r2SCAN+U run on MgMn2F6 in R3 finished: net spin moment = 0.0 μB per atom